Compound; Space group; Case; Functional; Result
cubic rhodium metal; Fm-3m; vacancy-mediated migration of calcium, on the Rh sublattice, in a pair with one Rh vacancy; r2SCAN meta-GGA; "Bader charge of Ca (at the transition state) 1.23 e; magnetic moment of Ca (at the transition state) 0 μB; relaxation volume (at the transition state) 5.8 Å³; shortest Ca-Rh distance (at the transition state) 2.66 Å"
CaF2; Fm-3m; La on Ca's site next to a vacancy of Ca, charge -1; r2SCAN meta-GGA; Bader charge of Ca (mean over 3 atoms 5.0 Å from the defect's centre) 1.69 e